Calculated properties

tetragonal Zr2MoSi2 in P4/mbm, #127, V_Zr^{×}, 30-atom cell by DFT-r2SCAN -> N(E) within ~0.4 eV of EF 0.455 states/eV per atom